First-principles data

a-InGaZnO4, Ga atom (bonded to 4 O; 3.09 Å from the defect) at interstitial H (charge -1; as H on metal; nearest metals Zn at 1.7 Å, Ga at 1.7 Å, Ga at 3.1 Å, In at 3.4 Å and In at 3.4 Å) by r2SCAN (remark: not checked against measurements; a learned potential made the glass; usually not the lowest form at this charge; includes a lasting rearrangement of the glass; without the cell's charged background, about 0.2 eV higher per unit of positive charge; with the core hole its sign may differ) -> initial-state Ga 1s binding-energy shift (relative to its element's mean in the defect-free film) 0.20 eV, initial-state Ga 1s binding-energy shift (relative to the same atom without the defect) -0.14 eV